1. rutile TiO2 codoped with 4 Sc_Ti and 4 Sb_Ti per 8 f.u., lowest arrangement found, stress-free, space group Cmmm: r²SCAN+rVV10 (remark: not checked against measurements) average Sb–ligand bond length 1.996 angstrom, minimum Sb bond distance d_min 1.946 angstrom, Sb effective coordination number 5.9, largest deviation of Sb from its ideal lattice site 0.00 angstrom, average Sc–ligand bond length 2.088 angstrom, minimum Sc bond distance d_min 2.067 angstrom
2. antimony- and nitrogen-doped TiO2 of the α-PbO2 type (2 Sb in place of titanium and 2 N in place of oxygen in 8 formula units), lowest arrangement found, stress-free, space group Pc: r²SCAN+rVV10 (remark: not checked against measurements; the α-PbO2-type cell's phonons weren't tested) average Sb–ligand bond length 2.014 angstrom, Sb effective coordination number 6, average Ti–ligand bond length 1.951 angstrom, Ti effective coordination number 5.5
3. Sb/N co-substituted rutile TiO2 (1 Ti-site Sb and 1 O-site N per 8 f.u.), most stable arrangement identified, unstressed, Imm2 (No. 44): r²SCAN+rVV10 (remark: not checked against measurements) average Sb–ligand bond length 1.994 angstrom, minimum Sb bond distance d_min 1.975 angstrom, Sb effective coordination number 6, largest deviation of Sb from its ideal lattice site 0.01 angstrom, average Ti–ligand bond length 1.958 angstrom, minimum Ti bond distance d_min 1.870 angstrom